DFT results

According to r²SCAN with HSE06 band edges, Cr incorporated on the Ga sublattice (Cr_Ga) in GaAl3P4 in P-43m (ordered alloy) (remark: a charge may not be stable; this method missed its lab check) has a lowest stable charge state q of -2 e.

According to DFT-HSE06, Se on O's site in YAG (Y3Al5O12) in Ia-3d (remark: a further charge may be stable) has a lowest stable charge state q of 0.00 e.